Simulation summary

| Formula | Symmetry | Case | Functional | Remark | Result | experiment |
|---|---|---|---|---|---|---|
| hexagonal KCaCO3F(11-20) slab | P-6m2 | t_film = 7.7 Å | HSE06 | - | ionization potential 6.96 eV | - |
| orthorhombic HfZrTi2O8 | Imm2 | titanium-site niobium (NbTi) (site 1 of 2), substitution level 1/6 | PBE | - | net spin moment of the cell 0.998 μB; largest spin moment on one atom 0.234 μB | - |
| CuPt-ordered In2PAs | R3m | (11-20) surface, 8.5 Å film | PBEsol | - | electron affinity 4.02 eV | - |
| tetragonal Hf4N3 | I4/mmm | - | r2SCAN+D3(BJ) | - | density of states within about 0.2 eV of the Fermi level 0.417 states/eV per atom | - |
| rock-salt LiF(110) slab | - | t_film = 10.1 Å | PBE+D3(BJ) | - | ionization potential 7.14 eV | LiF (Fm-3m): ionisation energy = 12 eV (photoemission threshold, Eg + Ea) |
| NbS2 | P42/mnm | (100) surface, 15.0 Å film | PBEsol | - | work function 5.50 eV | - |
| orthorhombic MgGeP2(010) slab | Pna21 | t_film = 4.1 Å | PBE+D3(BJ) | - | ionization potential 5.58 eV | - |
| D023 ZrAl3 | - | - | BLYP | - | density of states within about 0.2 eV of the Fermi level 0.261 states/eV per atom | - |
| Pb3Si2C | I-4m2 | - | MACE-MPA-0 (machine-learned potential) | - | energy of formation 0.81 eV per atom | - |
| Nb2AsP | Cm | - | PBE | - | shortest distance between two atoms 2.532 Å | - |
| monoclinic WAs2(100) slab | C2/m | t_film = 16.0 Å | r2SCAN | - | work function 4.73 eV | - |
| trigonal Zn2NCl | P3m1 | neutral vacant zinc site (VZn) (3-fold site), (0001) biaxial strain ε = +2% (indexed on the ordered crystal's axes), 36 atoms per cell, elemental reference states | LDA | doubtful: it includes the strain energy of another functional's geometry | defect formation energy 3.58 eV | - |
| TiSi | Cmmm | Nb substituting for Ti, under +1.2% of biaxial strain in the (100) plane, 1 in 16 | PET-OMat-S (machine-learned potential) | - | substitution energy 0.52 eV | - |
| monoclinic TiSnS4 | Cm | - | MACE-MPA-0 (machine-learned potential) | doubtful: it includes the strain energy of another functional's geometry | energy of formation -0.77 eV per atom | - |
| rutile MgF2 | - | neutral vacant fluorine site (VF), biaxially strained by +1.5% in the (001) plane, supercell of 24 atoms, magnesium-rich | PET-OMat-S+D3(BJ) (machine-learned potential) | - | defect formation energy 1.68 eV | - |
| trigonal SnGe5Si2 | P3m1 | tin-site gallium (GaSn), substitution level 1/4 | AM05 | - | density of states within about 0.4 eV of the Fermi level 0.095 states/eV per atom | - |